First-principles data

Calculations on an isolated pair of neutral Al and Ge atoms (lowest electronic state found) with scalar-relativistic r²SCAN yield a highest occupied one-electron energy level at an internuclear separation of 0.5 Å of -4.04 eV, a highest occupied one-electron energy level at an internuclear separation of 0.6 Å of -6.95 eV, a highest occupied one-electron energy level at an internuclear separation of 0.7 Å of -7.02 eV, a highest occupied one-electron energy level at an internuclear separation of 0.8 Å of -7.09 eV, a highest occupied one-electron energy level at an internuclear separation of 0.9 Å of -6.71 eV and a highest occupied one-electron energy level at an internuclear separation of 1 Å of -6.43 eV.
With scalar-relativistic r²SCAN, we obtain for the yttrium–antimony neutral-atom pair in isolation (most stable electronic state found) a highest occupied one-electron energy level at an internuclear separation of 2.2 Å of -4.16 eV and a highest occupied one-electron energy level at an internuclear separation of 2.4 Å of -4.41 eV.
With scalar-relativistic r²SCAN, we obtain for the titanium–cesium neutral-atom pair in isolation (most stable electronic state found) a highest occupied one-electron energy level at an internuclear separation of 0.3 Å of -5.65 eV, a highest occupied one-electron energy level at an internuclear separation of 0.35 Å of -3.82 eV, a highest occupied one-electron energy level at an internuclear separation of 0.4 Å of -5.67 eV, a highest occupied one-electron energy level at an internuclear separation of 0.45 Å of -4.43 eV, a highest occupied one-electron energy level at an internuclear separation of 0.5 Å of -4.47 eV and a highest occupied one-electron energy level at an internuclear separation of 0.6 Å of -3.80 eV.
Calculations on the vanadium–silver neutral-atom pair in isolation (most stable electronic state found) with scalar-relativistic r²SCAN yield a highest occupied one-electron energy level at an internuclear separation of 0.6 Å of -3.03 eV, a highest occupied one-electron energy level at an internuclear separation of 0.7 Å of -3.92 eV, a highest occupied one-electron energy level at an internuclear separation of 0.8 Å of -4.07 eV, a highest occupied one-electron energy level at an internuclear separation of 0.9 Å of -4.23 eV, a highest occupied one-electron energy level at an internuclear separation of 1 Å of -4.27 eV and a highest occupied one-electron energy level at an internuclear separation of 1.1 Å of -4.21 eV.